Calculated properties

1. TaBiBa2O6 in R-3, no. 148, 12 GPa: CHGNet 0.3.0 (machine-learned potential) volume 15 A^3/atom
2. Al12Cr in Im-3, no. 204: r²SCAN volume 16 A^3/atom